DFT results

## WO2Cl2 (g) + 3 H2 (g) = W (s) + 2 HCl (g) + 2 H2O (g)
ωB97M-V with measured sublimation enthalpies results
remark: this method missed its lab check
reaction enthalpy at 298 K: -0.25 eV